DFT results

| crystal | space group | case | functional | remark | result |
|---|---|---|---|---|---|
| surface reaction CH$_{2}$CHCHC* → CHCHCHC* + H* on the Al-terminated γ-TiAl(110) surface | - | - | optB88-vdW//rev-vdW-DF2 | the same calculation in rev-vdW-DF2 missed its lab check | activation barrier relative to the adsorbed reactant 0.62 eV |
| the reaction BN* → B* + N* on Mo(321) | - | - | rev-vdW-DF2 | - | d$_{TS}$(B-N), breaking bond 2.03 Å; magnitude of the imaginary frequency at the transition state in the rigid-slab approximation 330 cm^-1; net atomic Bader charges summed over the adsorbate in the transition state -1.71 e; ZPVE correction to the forward barrier height -0.06 eV |
| wurtzite AlN alloyed with Zn and Ti at 4.17% and 4.17% of the cation sites, respectively | - | zero stress, single Al$_{44}$Zn$_{2}$Ti$_{2}$N$_{48}$ SQS, homogeneous polarization switching via the nonpolar h-BN-like phase | HSE06 on r2SCAN+rVV10 geometries | - | calculated energy band gap (at the transition state) 3.09 eV |
| InGaZnO$_{4}$ with an amorphous structure | - | 11 O atoms (those within 4 Å of the defect) at an O vacancy (charge +2; the missing O was bonded to 1 Ga and 2 Zn; nearest metals Zn at 2.2 Å, Ga at 2.5 Å, Zn at 2.8 Å, Ga at 3.1 Å and Ga at 3.5 Å) | DFT (r2SCAN) | not checked against measurements; a learned potential made the glass; without the cell's charged background, about 0.2 eV higher per unit of positive charge | average initial-state O 1s core-level binding energy shift relative to the same atoms in the defect-free structure 0.16 eV |
| organosilicate glass (SiCOH) with two methyl groups to three Si (modelled as Si27C18O45H54) | - | reaction Si-CH3 + H2O → Si-OH + CH4 of one molecule with one Si-CH3 bond, lowest found in a search over such bonds | PBE0-D3(BJ) on r2SCAN+rVV10 geometries | barely checked against measurements; the glass is a bond-switching model; probably about 0.2 eV too low, to judge by coupled cluster on molecules | relative TS energy ΔE$_{TS}$ (w.r.t. the gas-phase reactant and guest-free glass) 1.69 eV |
| a-HfO$_{2}$ (6.7 OH/nm²) | - | reaction O-H* + MoO2Cl2 → O-MoO2Cl* + HCl at a full inhibitor layer of acetylacetone (enol) (bound by Hacac + OH* → C5H7O2* + H2O; 3.3 per nm²), simulation cell cross-section 1.19 nm² | r2SCAN+rVV10 | not checked against measurements; from a constrained structure, not a true saddle; one patch of a glass that a learned potential made | ΔE$_{TS}$ (vs. separated reactants) 0.18 eV; ΔE‡ (from the adsorbed state) 0.85 eV; shift of the transition-state energy by the inhibitor, inhibited less uninhibited surface, each at its best site 1.29 eV |
| Si$_{0.5}$Ge$_{0.5}$(100) 2×1 with a single F bonded to each dimer atom | - | etch step (*Ge)2(*SiF)GeF → the surface without it + GeF2(g) (GeF2 leaving, with its neighbour's F), 1.22 nm^2 surface supercell | rev-vdW-DF2//r2SCAN+rVV10 | r2SCAN+rVV10 missed its lab check on barriers; for the first to leave a perfect terrace; one random arrangement of the alloy | overall barrier including desorption (largest rise from any state to a later one) 3.57 eV |
| bare (110) face of RuAl | - | Ta atom (bonded to 5 F, and to 2 Ru and Al of the surface) of intact adsorbed TaF5, 1.00 nm⁻² coverage | RPBE ΔSCF on r2SCAN+rVV10 geometries | its lab check passed, but had no case like this; its calibration, in a metal, may not carry over; less sure for a transition metal in a compound | Ta 4f7/2 binding energy (referenced to the Fermi level, calibrated to one measured line) 25.15 eV |
| amorphous InGaZnO_x (In/Ga/Zn molar ratio 4/2/3) | - | In atom (bonded to 5 O and 1 H; to 5 O without the defect; 2.26 Å from the defect) at an O vacancy holding two H (charge 0; as two H on metals; the missing O was bonded to 4 In; nearest metals In at 2.1 Å, In at 2.2 Å, In at 2.6 Å, In at 2.6 Å and In at 3.3 Å) | DFT (r2SCAN) | such values missed their lab check, which had only other elements; a learned potential made the glass | ¹¹⁵In quadrupole coupling C_Q (eQV_zz/h) -363 MHz; asymmetry parameter η of the electric field gradient tensor 0.68 |
| the reaction Zr(N(CH3)2)2* → Zr(CH3NCH2)(N(CH3)2)* + H* on Si-terminated ZrSi2(021) (axes c < a < b) | - | - | harmonic transition-state theory on rev-vdW-DF2 | this method missed its lab check on barriers; the barrier may be too low, as DFT didn't follow the whole path | decadic logarithm of the forward rate coefficient in s⁻¹ at 200 °C 3.3; decadic logarithm of the forward rate coefficient in s⁻¹ at 300 °C 4.9; decadic logarithm of the forward rate coefficient in s⁻¹ at 400 °C 6.1; log10 of the backward rate constant in site⁻¹ s⁻¹ at 300 °C and unit coverages 2.1 |
| orthorhombic NbBr$_{5}$ (niobium pentabromide) | Pnma | - | RPBE//rev-vdW-DF2 | not checked against measurements | Gibbs free energy of formation at 200 °C from solid Nb and Br$_{2}$ gas at 1 bar (harmonic approximation) -0.536 eV atom⁻¹; Gibbs free energy of formation at 300 °C from solid Nb and Br$_{2}$ gas at 1 bar (harmonic approximation) -0.473 eV atom⁻¹; Gibbs free energy of formation at 400 °C from solid Nb and Br$_{2}$ gas at 1 bar (harmonic approximation) -0.412 eV atom⁻¹ |
| surface reaction SiH$_{3}$Cl* → SiH$_{2}$Cl* + H* on the Si-terminated IrSi(011) surface (axes b < a < c) | - | - | rev-vdW-DF2 | this method missed its lab check; the top lies below the separated reactants or products | activation barrier relative to the adsorbed reactant -0.01 eV; apparent activation energy relative to the gas-phase reactant -0.40 eV |
| triply charged cation [Au(C$_{3}$H$_{4}$N$_{2}$)(H$_{2}$O)$_{3}$]³⁺ in water | - | square planar, singlet, ligand bound by 1 ring N, protonated at ring N; ligand, in any protonation state: pyrazole | ωB97M-V/SMD//B3LYP-D4 with 12 explicit outer waters | - | intrinsic atomic orbital charge summed over the explicit outer waters 0.96 e |
| gaseous Pd(OAc) | - | name: (acetato)palladium | ωB97M-V without VV10//ωB97X-D3(BJ) | - | permanent electric dipole moment 1.91 D |
| SrF2(111) | - | reaction Sr* + 2 F* + 2 Hacac(g) → Sr vacancy + Sr(acac)2(g) + 2 HF(g) at a top Sr atom (originally bonded to 7 F), 1.29 nm² cell | rev-vdW-DF2//r2SCAN+rVV10 | r2SCAN+rVV10 missed its lab check on which materials etch | overall ΔE per removed atom 5.40 eV |
| a 2-atom Ag cluster on bare β-Si3N4(0001) | - | lowest form found, unreacted with the surface | rev-vdW-DF2 | the same calculation in r2SCAN+rVV10 missed its lab check; the surface is metastable, as it has a lower form; the flat form isn't level | binding energy per atom relative to isolated adatoms (positive = bound) 0.24 eV; detachment energy of one atom to an isolated adatom 0.48 eV; energy per atom relative to the bulk metal 0.47 eV; per-atom atomisation energy of the adsorbed cluster into gas-phase atoms, leaving the clean slab 2.30 eV |